First-principles data

Task: estimate the DFT (r2SCAN) result for Rb₃Pd₂PtF₉ (space group No. 164).
Answer: calculated direct band gap 1.19 eV

Q: What does r2SCAN+rVV10 give for monoclinic K2TeBr6 (space group P21/c)?
A: The crystallographic density Dx is 3.83 g/cc, the energy relative to competing phases is -52 meV per atom and the cohesive energy Ec is 2.63 eV/atom.

Task: estimate the DFT (r2SCAN) result for KZn4BiAs2 (space group R-3m).
Answer: net magnetization 0.0 μ_B/atom

Q: What does DFT (r2SCAN) give for Na2Fe2TeSe3 (space group C2)?
A: The net magnetization is 0.0 μ_B/atom.